Simulation summary

CuFeBr₄ in No. 112; r²SCAN+U+rVV10; D_calc 4.38 g/cc
Mn5Ge3N8 in P1; r2SCAN; D_calc 5.36 g/cc; energy relative to the most stable decomposition products 72 meV atom⁻¹; cohesive energy E_c 4.51 eV atom⁻¹
Mn₄FeIr in No. 2; r2SCAN; D_calc 9.50 g/cc; cohesive energy E_c 4.29 eV atom⁻¹; D(E_F) 0.531 per eV per atom
MgNiSi in Ama2, no spin; r2SCAN; D_calc 4.62 g/cc; cohesive energy E_c 4.08 eV atom⁻¹; D(E_F) 0.25 per eV per atom
FeSnTe₂ in No. 2; PBE; D_calc 5.60 g/cc; energy relative to the most stable decomposition products 73 meV atom⁻¹; cohesive energy E_c 3.36 eV atom⁻¹
Cs₃AcCl₆ in No. 14; PBE; D_calc 3.21 g/cc; energy relative to the most stable decomposition products 10 meV atom⁻¹; cohesive energy E_c 3.69 eV atom⁻¹
Cd₂P₂Se₆ (cadmium phosphorus triselenide) in No. 148; r²SCAN+D4; D_calc 5.04 g/cc; energy relative to the most stable decomposition products -84 meV atom⁻¹ [experimental value: density = 5.2 g/cm³ (rhombohedral, calculated from X-ray cell)]
SrHgO2 in C2/c; r2SCAN; D_calc 7.05 g/cc; energy relative to the most stable decomposition products 19 meV atom⁻¹; cohesive energy E_c 3.82 eV atom⁻¹
Zr₃O in No. 167; r2SCAN; D_calc 6.68 g/cc; energy relative to the most stable decomposition products -21 meV atom⁻¹; cohesive energy E_c 6.50 eV atom⁻¹; D(E_F) 0.34 per eV per atom
NaCu3TiS4 in P-43m; r2SCAN; D_calc 3.65 g/cc; energy relative to the most stable decomposition products -14 meV atom⁻¹; cohesive energy E_c 4.19 eV atom⁻¹
Cs₂Cu₂ZrTe₄ in No. 132; PBE; D_calc 5.26 g/cc; cohesive energy E_c 3.47 eV atom⁻¹
MnVReO₇ in No. 146; r²SCAN+U; D_calc 3.55 g/cc